Simulation summary

| Crystal | Space group | Case | Theory | Remark | Result |
|---|---|---|---|---|---|
| tetragonal TiLaSiGe2 | #119 | on the lattice of LaTiAlGe2 | GGA-PBEsol | - | density of electronic states g(E) within roughly 0.2 eV on either side of the Fermi level 0.940 states/eV per atom; direction-averaged Drude plasma frequency 2.894 eV; intraband plasma frequency ω_p (E ∥ ab) 2.808 eV; ω_p ∥ c 3.060 eV; ρ_0λ averaged over transport directions 15.12 10⁻¹⁶ Ω m²; (ρλ)_ab 16.08 10⁻¹⁶ Ω m² |
| TaPt3 | Pm-3m | - | WC | - | density of electronic states g(E) within roughly 0.2 eV on either side of the Fermi level 1.285 states/eV per atom; average Fermi velocity 2.523 10⁵ m/s |
| tetragonal YC2 | - | -2% biaxial strain in the (001) plane | r²SCAN | - | density of electronic states g(E) within roughly 0.2 eV on either side of the Fermi level 0.243 states/eV per atom; average Fermi velocity 9.640 10⁵ m/s; E(ε) − E(0) 9.864 meV atom⁻¹; average in-plane stress (σ_xx + σ_yy)/2 (tensile > 0) -5.993 GPa |
| orthorhombic NiPrB2 | #38 | - | HSE | not the ground state | density of electronic states g(E) within roughly 0.2 eV on either side of the Fermi level 0.407 states/eV per atom; electron spin polarization in an energy window around E_F 1.41 %; largest atomic spin magnetic moment 1.979 Bohr magnetons |
| SrCaPtCu | F-43m | - | HISS+SOC | - | density of electronic states g(E) within roughly 0.2 eV on either side of the Fermi level 0.423 states/eV per atom; average Fermi velocity 6.672 10⁵ m/s |
| HfZrPb | P4/nmm | on the lattice of HfZrSn | r2SCAN+SOC | - | density of electronic states g(E) within roughly 0.2 eV on either side of the Fermi level 0.653 states/eV per atom |
| orthorhombic Sn2GeSi | #42 | -0.5% biaxial strain in the (100) plane | GGA-PBEsol | - | density of electronic states g(E) within roughly 0.2 eV on either side of the Fermi level 0.118 states/eV per atom; E(ε) − E(0) 0.348 meV atom⁻¹; average in-plane stress (σ_xx + σ_yy)/2 (tensile > 0) -0.364 GPa |
| SrCaAu2Zn | Imm2 | -1% uniaxial strain along [001] | r2SCAN+SOC | - | density of electronic states g(E) within roughly 0.2 eV on either side of the Fermi level 0.416 states/eV per atom; E(ε) − E(0) 0.581 meV atom⁻¹; stress along the uniaxial loading direction (positive for tension) -0.693 GPa |
| cubic AlNiGe | #216 | +2.4% uniaxial strain along [110], other dimensions held | r2SCAN+SOC | - | density of electronic states g(E) within roughly 0.2 eV on either side of the Fermi level 0.337 states/eV per atom; average Fermi velocity 8.935 10⁵ m/s; E(ε) − E(0) 5.493 meV atom⁻¹; stress along the uniaxial loading direction (positive for tension) 5.049 GPa |
| tetragonal Pt3Hf2Ca | #123 | - | OFR2 | - | density of electronic states g(E) within roughly 0.2 eV on either side of the Fermi level 0.582 states/eV per atom |
| tetragonal HfCo2Si2 | #139 | +3% biaxial strain in the (100) plane | LDA | - | density of electronic states g(E) within roughly 0.2 eV on either side of the Fermi level 0.533 states/eV per atom |
| L12 Pt3Zr | - | -1.5% biaxial strain in the (001) plane | MS-B86bl | - | density of electronic states g(E) within roughly 0.2 eV on either side of the Fermi level 0.115 states/eV per atom; E(ε) − E(0) 9.229 meV atom⁻¹; average in-plane stress (σ_xx + σ_yy)/2 (tensile > 0) -6.329 GPa |
| CaAl2Sb2 | R-3m | on the lattice of CaAl2As2 | optB88-vdW | - | density of electronic states g(E) within roughly 0.2 eV on either side of the Fermi level 0.044 states/eV per atom |
| orthorhombic Pd2WTi3 | #65 | at 4.5 GPa | HSE12s+SOC | - | density of electronic states g(E) within roughly 0.2 eV on either side of the Fermi level 0.722 states/eV per atom |
| tetragonal TaTiSb | #139 | - | HSE03 | - | density of electronic states g(E) within roughly 0.2 eV on either side of the Fermi level 0.462 states/eV per atom; VRH shear modulus G 42.89 GPa; E_Hill 116.8 GPa; second-order elastic constant C11 160.1 GPa; second-order elastic constant C12 140.8 GPa; second-order elastic constant C13 97.15 GPa |
| CaLaPtCu | Amm2 | - | r²SCAN | - | density of electronic states g(E) within roughly 0.2 eV on either side of the Fermi level 0.681 states/eV per atom; average Fermi velocity 3.842 10⁵ m/s |